r2SCAN+rVV10 gives Au2 Bi1 Ca3(101) surface [Pnma, orthorhombic] a surface energy per unit area of 0.76 J/m^2. r2SCAN meta-GGA predicts that Cd1 Cl4 Sr1(001) surface [I4₁/a, tetragonal] has a surface energy per unit area of 0.26 J/m^2.